DFT results

HSE06 run on Nb2AsP (C2), W substituting for Nb (site 3 of 5), 1 in 16 (remark: doubtful: it includes the strain energy of another functional's geometry) finished: substitution energy E_sub = 1.63 eV
PBEsol run on Co10 Ir1 Ni2 Rh1 (Pm) finished: net magnetization = 1.31 μB per atom
PBEsol run on SrLa2S2F4 (I4/mmm) finished: lowest zone-centre optic mode frequency (negative when imaginary) = 72.32 cm-1
HSE06 run on Al1 K1 S1 Se1 (C2) finished: mass density = 2.504 g/cm^3, average distance from each atom to its closest neighbor = 2.551 Å, lattice constant a = 8.173 Å, b = 11.09 Å, cell parameter along the c axis = 5.954 Å, conventional unit cell angle β = 119.4 °
r²SCAN run on Au2 Ni1 (0 0 1) surface (C2/m), 20.1-Å-thick slab finished: density of states within about 0.2 eV of the Fermi energy = 0.589 states/eV per atom, spin polarization ratio near the Fermi energy = -48.58 %, maximum local spin moment = 0.655 μB
HSE06 run on Ag1 S2 Y1 (1 0 0) surface (C2/m), 13.0-Å-thick slab finished: average distance from each atom to its closest neighbor = 2.560 Å, film thickness measured between the outermost atomic centers = 11.50 Å, shortest nearest-neighbor distance = 2.486 Å
HSE06 run on C4 Nb1 Ta2 W1 (11-20) surface (R3m), 6.2-Å-thick slab (remark: doubtful: it includes the strain energy of another functional's geometry) finished: E_surf = 3.19 J/m²
HSE06 run on N4 Nb2 Ta1 Ti1 (1 1 0) surface (P4mm), 10.8-Å-thick slab (remark: doubtful) finished: work function = 2.80 eV
PBE0 run on Mo1 S2 Se2 W1 (P-6m2), chromium at the tungsten position (next to 6 S), 1/6 substitution finished: theoretical highest occupied to lowest unoccupied eigenvalue gap = 0.630 eV
r²SCAN run on C1 N4 Ti8 (R-3m), neutral titanium vacancy (3-fold site), 26-site supercell finished: mean radial displacement of the defect's first coordination shell (positive outward) = 0.081 Å, maximum host-atom displacement = 0.123 Å
rVV10 run on Ti2VSe6 (C2/m) finished: theoretical E_gap = 0.00 eV
BEEF-vdW run on N1 Rh1 Ti2 (R-3m) (remark: doubtful: it includes the strain energy of another functional's geometry) finished: ΔE_f = -1.13 eV/atom
rVV10 run on HSbS2 (P-1), neutral Sb interstitial, 32-atom cell, from the pure elements finished: formation energy = 1.41 eV
r²SCAN run on La4 N2 O3 (C2/m) finished: ΔE_f = -2.70 eV/atom
r²SCAN+SOC run on rock-salt scandium monoselenide (Fm-3m), rhenium at the scandium position, 25% Re doping finished: density of states within about 0.4 eV of the Fermi energy = 0.554 states/eV per atom
HSE06 run on Li1 Na1 Te2 Zn1 (P3m1) finished: lattice constant a = 7.742 Å, b = 4.470 Å, cell parameter along the c axis = 7.646 Å, mass density = 4.399 g/cm^3, average distance from each atom to its closest neighbor = 2.772 Å, avg. distance from Zn to its 4 NNs = 2.732 Å
mTASK run on RhF3 (Fd-3m), O substituting for F, 8.33% O finished: net spin magnetisation per cell = 1 μB, maximum local spin moment = 0.477 μB
PBEsol run on Cu1 Hf1 Te2 Ti5 (Amm2) finished: ΔE_f = -0.39 eV/atom
PBEsol run on alpha-UH2O4, neptunium at the uranium position, 1/8 substitution finished: net spin magnetisation per cell = 1 μB
HSE06 run on Co1 La2 Ni1 O6 (11-20) surface (R-3), 5.4-Å-thick slab (remark: doubtful) finished: theoretical E_gap = 0.95 eV
HSEsol run on Sn2GeSi2 (C2/m), (110) surface, 8.2 Å film, hydrogen-capped finished: theoretical E_gap = 1.92 eV
r²SCAN run on Au2 Ca4 Sr1, slab model of the (001) surface, slab thickness of about 8 Å, indexed in the ordered cell, Ca atoms nearest the surface replaced with Y finished: density of states within about 0.2 eV of the Fermi energy = 1.127 states/eV per atom
LAK run on Bi1 In4 La3 O12 (Pm) finished: theoretical E_gap = 3.80 eV
rVV10 run on Hf2 Se10 Zr3 (C2/m) (remark: doubtful: the gap is so narrow that the bands may be inverted) finished: CBM effective mass = 0.49 m₀
PBEsol run on Mn3 Sn2, slab model of the (10-11) surface, thickness of about 9 Å, with substitution of the outermost Sn by Si (remark: doubtful) finished: average distance from each atom to its closest neighbor = 2.452 Å, out-of-plane distance between the outermost atoms = 7.309 Å, distance from a substituent to the closest unsubstituted atom of the slab = 2.369 Å
LDA run on Ti2ZnN MAX phase finished: density of states within about 0.4 eV of the Fermi energy = 0.566 states/eV per atom
r²SCAN run on B3 Be3 F4 Li1 O9 Sr3 (R3m), chlorine at the fluorine position (3-fold site), 1/8 substitution finished: theoretical largest eigenvalue gap in the neighborhood of the Fermi level = 5.496 eV, theoretical highest occupied to lowest unoccupied eigenvalue gap = 5.496 eV
HSE06+D3(BJ) run on AuF2 (gold difluoride) (Cmce), nanosheet, 1L finished: theoretical E_gap = 0.00 eV
HSE06 run on Pt2CuZn (I4/mmm), (100) surface, 7.9 Å film finished: density of states within about 0.2 eV of the Fermi energy = 0.358 states/eV per atom
PBEsol run on Cd2 S1 Se1 (I41/amd), neutral cadmium vacancy, pure-element reservoirs, 32-atom supercell finished: formation energy = 2.27 eV
AM05 run on Sc4Rh5In (P4/mmm), neutral Rh vacancy (next to 6 Rh and 8 Sc), 40-atom cell, from the pure elements (remark: doubtful: it includes the strain energy of another functional's geometry) finished: formation energy = 2.59 eV
HSE06 run on C2 S1 Sb1 Zr4 (P-6m2) finished: density of states within about 0.4 eV of the Fermi energy = 0.315 states/eV per atom